First-principles data

We ran DFT (PBEsol) on Na replacing Ga (Na_Ga) (site 1 of 3) in Ga₇Te₁₀ (R32, No. 155) (1 out of 14) and found that its energy of substitution is 0.24 eV. We ran N12 on Se replacing Br (Se_Br) in ThPo₂Br₂ (C2/m, No. 12) (1 out of 12) (remark: doubtful: it includes the strain energy of another functional's geometry) and found that its energy of substitution is 0.91 eV. We ran rSCAN on Y replacing Zr (Y_Zr) in 1T-ZrTe₂ (1 out of 9) (remark: doubtful: it includes the strain energy of another functional's geometry) and found that its energy of substitution is -0.73 eV. When Sb replacing Si (Sb_Si) in LiNi₂Si (Fm3̄m, No. 225) (1 out of 8) is calculated with r2SCAN+SOC, the energy of substitution is 1.20 eV. When V substituting for Cr in CrPO5 (Cc) (1 in 4) is calculated with DFT (PBEsol), the energy of substitution is -2.21 eV. When Al replacing In (Al_In) (11-fold site) in ZrPtIn₅ (P4/mmm, No. 123) (1 out of 20) is calculated with hybrid DFT (HSE06), the energy of substitution is -0.30 eV. We ran PET-MAD-S 1.6 (machine-learned potential) on Cd replacing Bi (Cd_Bi) in Y₄Bi₃ (I4̄3d, No. 220) (1 out of 12) and found that its energy of substitution is 1.49 eV. When P replacing Se (P_Se) (site 2 of 4) in Zn₇S₃Se₄ (R3m, No. 160) (1 out of 12) is calculated with DFT (PBEsol), the energy of substitution is 1.75 eV. We ran PET-MAD-S 1.6 (machine-learned potential) on In substituting for Mg (site 2 of 2) in Ba5CaMg4 (P4/mmm) (1 in 16) and found that its energy of substitution is -1.11 eV. When P replacing Ge (P_Ge) in hexagonal GeO₂ (1 out of 9) is calculated with DFT (r2SCAN) (remark: doubtful), the energy of substitution is 0.28 eV. We ran r2SCAN+D3(BJ) on Mn replacing In (Mn_In) (3-fold site) in In₃Se₄ (R3̄m, No. 166) (1 out of 12) and found that its energy of substitution is -0.41 eV. When Ru substituting for Pb in tetragonal PbTiO3 (P4mm) (1 in 8) is calculated with r2SCAN+rVV10, the energy of substitution is 3.27 eV. When Ti replacing La (Ti_La) in orthorhombic perovskite LaGaO₃ (1 out of 8) is calculated with r2SCAN+D3(BJ)-ATM (remark: doubtful: it includes the strain energy of another functional's geometry), the energy of substitution is 4.09 eV. When Zn substituting for Ge (next to 4 Ni, 4 Pd and 1 Ti) in TiPdNi2Ge2 (P4mm) (1 in 8) is calculated with optB88-vdW (remark: doubtful: it includes the strain energy of another functional's geometry), the energy of substitution is 0.28 eV. When Se replacing N (Se_N) (next to 1 In and 5 Sc) in Sc₂InN₃ (P4/mmm, No. 123) (1 out of 24) is calculated with hybrid DFT (HSE06) (remark: doubtful: it includes the strain energy of another functional's geometry), the energy of substitution is 3.08 eV. When Cd replacing Ga (Cd_Ga) (site 2 of 2) in ordered In₀.₅Ga₀.₅Se (Pmm2, No. 25) (1 out of 8) is calculated with rVV10, the energy of substitution is 0.68 eV. We ran r2SCAN+SOC on Cu replacing Cd (Cu_Cd) in NaCdSb (P4/nmm, No. 129) (1 out of 8) and found that its energy of substitution is 0.60 eV. When Sb substituting for Mg in Rb3MgH5 (I4/mcm) (1 in 4) is calculated with hybrid DFT (HSE06) (remark: doubtful: it includes the strain energy of another functional's geometry), the energy of substitution is 2.65 eV. We ran HSE06+D3(BJ) on Al replacing In (Al_In) (4-fold site) in In₂Te₃ (P1, No. 1) (1 out of 14) and found that its energy of substitution is -0.20 eV. We ran DFT (r2SCAN) on W replacing Nb (W_Nb) in Ta₆Nb₂CN₃ (P2/m, No. 10) (1 out of 4) and found that its energy of substitution is 1.33 eV. When Ir replacing Rh (Ir_Rh) in V₇Rh (Im3̄m, No. 229) (1 out of 4) is calculated with r2SCAN+rVV10+SOC, the energy of substitution is -0.83 eV. We ran N12 on K replacing Sr (K_Sr) (site 2 of 2) in Sr₃ScTa₂O₉ (P3̄m1, No. 164) (1 out of 6) (remark: doubtful: it includes the strain energy of another functional's geometry) and found that its energy of substitution is 0.56 eV. When Ge replacing In (Ge_In) in LiCuIn₂Se₄ (I4̄2m, No. 121) (1 out of 8) is calculated with DFT (r2SCAN), the energy of substitution is 1.76 eV. When Hg replacing Zn (Hg_Zn) in Sr₃Cu₂Zn₂Sb₄ (P3̄m1, No. 164) (1 out of 6) is calculated with DFT-LDA (remark: doubtful: it includes the strain energy of another functional's geometry), the energy of substitution is 0.22 eV. When Pb substituting for Cr (4-fold site) in Cr23C6 (Fm-3m) (1 in 23) is calculated with DFT (PBEsol), the energy of substitution is 2.19 eV. When La replacing Ba (La_Ba) (5-fold site) in Ba₅Al₅Si (P6̄m2, No. 187) (1 out of 15) is calculated with DFT (r2SCAN), the energy of substitution is -0.48 eV. When Tl replacing Ga (Tl_Ga) in chalcopyrite CuGaSe₂ (1 out of 8) is calculated with DFT (PBEsol), the energy of substitution is 1.19 eV. We ran DFT (r2SCAN) on Te replacing Sb (Te_Sb) in Ba₄SbBiO (I4mm, No. 107) (1 out of 5) (remark: doubtful) and found that its energy of substitution is -0.53 eV. When Pb replacing Si (Pb_Si) in SrAuSi (P6̄m2, No. 187) (1 out of 8) is calculated with PBEsol+SOC, the energy of substitution is 0.52 eV. When Zr replacing Ti (Zr_Ti) (14-fold site) in Ti₆Ga₂C (P6̄2m, No. 189) (1 out of 18) is calculated with DFT-LDA (remark: doubtful: it includes the strain energy of another functional's geometry), the energy of substitution is 0.59 eV. When Ga replacing Zn (Ga_Zn) in ZnSiO₃ ilmenite (1 out of 8) is calculated with hybrid DFT (HSE06) (remark: doubtful: it includes the strain energy of another functional's geometry), the energy of substitution is 2.13 eV. When Hf replacing Ti (Hf_Ti) (next to 12 Nb and 2 Ti) in Ti₃Nb₁₃ (Amm2, No. 38) (1 out of 6) is calculated with DFT (PBEsol), the energy of substitution is 0.14 eV.